DFT results

Ge(100) (2×1) reconstructed surface with every dimer atom capped by one H, reaction MoO2Cl2 → MoO2Cl2* (in which the surface's Ge-Ge bond parts), 1.28 nm² cell by HSE06-D3(BJ)//r²SCAN+rVV10 (remark: not checked against measurements) => reaction energy (from the separated reactants to the adsorbed products, with the surface annealed) -0.75 eV
bare Cu(111) surface, reaction Co(CO)3(NO) → Co(CO)3* + NO* at a full inhibitor layer of aniline (bound by aniline → C6H6N* + ½ H2; 5.4 per nm²), less one molecule per cell,, 1.48 nm² cell by optB88-vdW//r²SCAN+rVV10 (remark: not checked against measurements) => reaction energy (from the separated reactants to the adsorbed products) 1.44 eV
hydroxylated h-La2O3(0001) with 10.0 OH nm⁻², reaction O-H* + MoCl5 → O-MoCl4* + HCl at a full inhibitor layer of aniline (bound by aniline + OH* → C6H6N* + H2O; 3.3 per nm²), 1.20 nm² cell by r²SCAN+rVV10 (remark: not checked against measurements; a surface atom is drawn up, over an unknown barrier; other bonds change too; the reference layer relaxed to a lower form; the slab has a lower form; the surface has many forms, and lower ones may exist) => reaction energy (from the separated reactants to the separated products) -0.33 eV
bare Ru(0001) surface, reaction Ru(tmm)(CO)3 → Ru(tmm)(CO)2* + CO* (Ru(tmm)(CO)3 = tricarbonyl(trimethylenemethane)ruthenium) at a full inhibitor layer of 1-hexene (bound by BuCHCH2 → C6H11* + ½ H2; 4.4 per nm²), less one molecule per cell,, 1.57 nm² cell by r²SCAN+rVV10 (remark: not checked against measurements; other bonds change too; the inhibitors move aside, over an unknown barrier) => reaction energy (from the separated reactants to the adsorbed products) -1.99 eV
a-Al2O3 with an OH site density of 7.2 sites/nm², reaction O-[C3H9Si]* + InCp → O-In* + [C3H9Si]C5H5 (InCp = (cyclopentadienyl)indium) at a full inhibitor layer of (dimethylamino)trimethylsilane (bound by SiMe3(NMe2) + H* → SiC3H9* + C2H7N; 2.7 per nm²), 1.11 nm² cell by ωB97M-V//r²SCAN+rVV10 (remark: not checked against measurements; one patch of a glass that a learned potential made; the slab has a lower form) => reaction energy (from the separated reactants to the adsorbed products) 1.00 eV, reaction energy (from the separated reactants to the separated products) 1.89 eV
hydrogen-terminated silicon (110) surface with one H atom on each topmost Si, reaction Si-H* + Hf(MeCp)2Me(OMe) → Si-Me* + HfH(MeCp)2(OMe) (Hf(MeCp)2Me(OMe) = methoxo(methyl)bis(methylcyclopentadienyl)hafnium), 1.25 nm² cell by r²SCAN+rVV10 (remark: not checked against measurements) => reaction energy (from the separated reactants to the adsorbed products) -0.87 eV, reaction energy (from the separated reactants to the separated products) -0.19 eV, desorption energy of the gaseous product 0.67 eV
a-Ta2O5 with an OH site density of 4.7 sites/nm², reaction C2H5O* + H2 → EtOH + H* at a full inhibitor layer of ethanol (bound by EtOH + OH* → C2H5O* + H2O; 4.7 per nm²), 1.27 nm² cell by rev-vdW-DF2//r²SCAN+rVV10 (remark: r2SCAN+rVV10 missed its lab check on layers' densities and losses; one patch of a glass that a learned potential made; the slab has a lower form) => reaction energy (from the separated reactants to the adsorbed products) 1.13 eV, reaction energy (from the separated reactants to the separated products) 1.79 eV, desorption energy of the gaseous product 0.66 eV
pristine TiN(100), reaction Co(iPr-amd)2 → C16H33CoN4* + H* (by C-H scission, with the H going to the surface's N; Co(iPr-amd)2 = bis(N,N'-diisopropylacetamidinato)cobalt), 1.78 nm² cell by r²SCAN+rVV10 (remark: not checked against measurements) => reaction energy (from the separated reactants to the adsorbed products) -1.68 eV
non-crystalline RuO2 skin on Ru(0001) carrying 3.8 OH groups per nm² (native oxide of ruthenium, modelled), reaction Ru(tmm)(CO)3 → Ru(tmm)(CO)2* + CO (Ru(tmm)(CO)3 = tricarbonyl(trimethylenemethane)ruthenium) at a full inhibitor layer of pyridine (bound by pyridine → pyridine*; 1.9 per nm²), less one molecule per cell,, 1.57 nm² cell by r²SCAN+rVV10 (remark: not checked against measurements; one patch of a glass that a learned potential made) => reaction energy (from the separated reactants to the separated products) 0.28 eV
Si0.5Ge0.5(100):OH,H with OH on Si and H on Ge in each dimer, alternating sides along the row, reaction Ge-H* + MoOCl4 → Ge-MoOCl3* + HCl, 1.22 nm² cell by rev-vdW-DF2//r²SCAN+rVV10 (remark: not checked against measurements; one random arrangement of the alloy) => reaction energy (from the separated reactants to the adsorbed products) -0.87 eV, reaction energy (from the separated reactants to the separated products) -0.87 eV, desorption energy of the gaseous product 0.00 eV
hydroxylated monoclinic ZrO2(-111), with 4.5 bridging OH per nm², carrying the product of Ru(dmbd)(CO)3 → Ru(dmbd)(CO)2* + CO, reaction Ru(dmbd)(CO)2* + H2 → RuH(CO)2(dmbd·H)*, 1.33 nm² cell by rev-vdW-DF2//r²SCAN+rVV10 (remark: not checked against measurements) => reaction energy (from the separated reactants to the adsorbed products) 0.48 eV
model SiOCH: methylated a-SiO2, 2.8 Si-CH3 nm⁻², 1.4 OH nm⁻², reaction O-H* + Ni(dmap)2 → O-Ni(dmap)* + Hdmap (Ni(dmap)2 = bis(1-dimethylamino-2-propoxo)nickel) at a full inhibitor layer of (dimethylamino)trimethylsilane (bound by SiMe3(NMe2) + H* → SiC3H9* + C2H7N; 0.7 per nm²), 1.45 nm² cell by ωB97M-V//r²SCAN+rVV10 (remark: not checked against measurements; one patch of a glass that a learned potential made; the slab may have a lower form) => reaction energy (from the separated reactants to the adsorbed products) -0.44 eV, reaction energy (from the separated reactants to the separated products) 0.62 eV
bare Mo(110) surface, reaction MoF6 → MoF6* (between the inhibitors) at a full inhibitor layer of trimethoxy(propyl)silane (bound by Si(nPr)(OMe)3 → SiC5H13O2* + CH2O* + ½ H2; 2.0 per nm²), 1.54 nm² cell by r²SCAN+rVV10 (remark: not checked against measurements; other bonds change too) => reaction energy (from the separated reactants to the adsorbed products) -4.21 eV
bare W(110) surface, reaction MoCl5 → MoCl4* + Cl* at a full inhibitor layer of imidazole (bound by imidazole → C3H3N2* + ½ H2; 6.1 per nm²), less one molecule per cell,, 1.48 nm² cell by optB88-vdW//r²SCAN+rVV10 (remark: not checked against measurements; the inhibitors move aside, over an unknown barrier) => reaction energy (from the separated reactants to the adsorbed products) -3.04 eV
Mo native oxide, modeled as a-MoO3 with 4.1 OH/nm², reaction O-H* + MoCl5 → O-MoCl4* + HCl at a full inhibitor layer of butylphosphonic acid (bound by BuPO3H2 + OH* → PC4H10O3* + H2O; 3.4 per nm²), less one molecule per cell,, 1.46 nm² cell by HSE06-D3(BJ)//r²SCAN+rVV10 (remark: not checked against measurements; includes a rearrangement of the surface; one patch of a glass that a learned potential made; the reference layer relaxed to a lower form) => reaction energy (from the separated reactants to the separated products) -0.42 eV
amorphous Si3N4 with surface densities of 4.3 NH2 and 4.3 NH per nm², reaction Ru(tmm)(CO)3 → Ru(tmm)(CO)2* + CO (Ru(tmm)(CO)3 = tricarbonyl(trimethylenemethane)ruthenium) at a full inhibitor layer of pinacolborane (bound by HBpin + H* → BC6H12O2* + H2; 1.7 per nm²), less one molecule per cell,, 1.16 nm² cell by rev-vdW-DF2//r²SCAN+rVV10 (remark: not checked against measurements; its edge-sharing tetrahedra may be unusually reactive; one patch of a glass that a learned potential made; the slab has a lower form) => reaction energy (from the separated reactants to the adsorbed products) 0.14 eV, reaction energy (from the separated reactants to the separated products) 0.46 eV
a-HfO2 with an OH site density of 6.7 sites/nm², reaction O-H* + Hf(OiPr)4 → O-Hf(OiPr)3* + iPrOH (Hf(OiPr)4 = tetraisopropoxohafnium) at a full inhibitor layer of aniline (bound by aniline + OH* → C6H6N* + H2O; 4.2 per nm²), 1.19 nm² cell by HSE06-D3(BJ)//r²SCAN+rVV10 (remark: not checked against measurements; a surface atom is drawn up, over an unknown barrier; one patch of a glass that a learned potential made) => reaction energy (from the separated reactants to the adsorbed products) 0.19 eV, reaction energy (from the separated reactants to the separated products) 0.68 eV
bare (001) face of TiSi2 in the C54 structure (Strukturbericht notation), reaction C5H13O2Si* + H2 → C5H14O2Si + H* at a full inhibitor layer of trimethoxy(propyl)silane (bound by Si(nPr)(OMe)3 → SiC5H13O2* + CH3O*; 1.3 per nm²), 1.57 nm² cell by optB88-vdW//r²SCAN+rVV10 (remark: r2SCAN+rVV10 missed its lab check on layers' densities and losses; the slab has a lower form) => reaction energy (from the separated reactants to the adsorbed products) 0.30 eV, reaction energy (from the separated reactants to the separated products) 2.05 eV, desorption energy of the gaseous product 1.76 eV
bare Rh(111) surface, reaction Hf(NMe2)4 → C8H23HfN4* + H* (by C-H scission; Hf(NMe2)4 = tetrakis(dimethylamido)hafnium) at a full inhibitor layer of aniline (bound by aniline → C6H6N* + ½ H2; 3.0 per nm²), 0.99 nm² cell by r²SCAN+rVV10 (remark: not checked against measurements; a product has no bond to the surface, and might desorb; r2SCAN+rVV10's magnetism here may be an artefact) => reaction energy (from the separated reactants to the adsorbed products) -0.25 eV
a-WO3:OH (4.1 nm⁻², W native-oxide model) after MoOF4 chemisorption, O-H* + MoOF4 → O-MoOF3* + HF, reaction MoOF3* + H2 → MoHF3(OH)*, 1.46 nm² cell by r²SCAN+rVV10 (remark: not checked against measurements; one patch of a glass that a learned potential made; the precursor's own reaction is doubtful) => reaction energy (from the separated reactants to the adsorbed products, with the surface annealed) 0.87 eV
ZnO(0001) (wurtzite, hydroxylated, bridging OH 5.6/nm²), reaction Ru(tmm)(CO)3 → Ru(tmm)(CO)2* + CO (Ru(tmm)(CO)3 = tricarbonyl(trimethylenemethane)ruthenium) at a full inhibitor layer of (dimethylamino)trimethylsilane (bound by SiMe3(NMe2) + H* → SiC3H9* + C2H7N; 2.8 per nm²), less one molecule per cell,, 1.44 nm² cell by optB88-vdW//r²SCAN+rVV10 (remark: not checked against measurements; the polar slab has an unscreened field) => reaction energy (from the separated reactants to the adsorbed products) 0.31 eV, reaction energy (from the separated reactants to the separated products) 0.30 eV
hydroxylated rutile SnO2(110), with 4.7 terminal OH and 4.7 bridging OH per nm², reaction O-H* + Ru(tmm)(CO)3 → O-Ru(CO)3(tmm·H)* (Ru(tmm)(CO)3 = tricarbonyl(trimethylenemethane)ruthenium), 1.29 nm² cell by r²SCAN+rVV10 (remark: not checked against measurements; other bonds change too; sensitive to the slab's thickness) => reaction energy (from the separated reactants to the adsorbed products) -0.36 eV